Simulation summary

According to r2SCAN ΔSCF on r2SCAN+rVV10 geometries, a C atom (bonded to 3 H and Si; one of 3 alike) of intact adsorbed SiMe3Cl on clean (0001) surface of cobalt (adsorbate coverage of 1.19 per nm²) (remark: not checked against measurements; at best metastable, as a reacted form is lower) has an initial-state part of the C 1s shift (relative to C bonded to 3 H and Si in gaseous SiMe3Cl, after adding the adsorbate-free surface's work function) of 1.01 eV.
At the r2SCAN ΔSCF on r2SCAN+rVV10 geometries level, a C atom (bonded to 2 O and C) of intact adsorbed tBuCOOH on dehydrated amorphous SiO2 with strained, exposed Si sites and 1.4 free OH/nm² (adsorbate coverage of 0.69 per nm²) (remark: not checked against measurements; one small patch, and a learned potential made the glass; the surface is metastable, as it has a lower form; at best metastable, as a reacted form is lower) shows an initial-state part of the C 1s shift (relative to C bonded to 2 O and C in gaseous tBuCOOH) of 2.39 eV.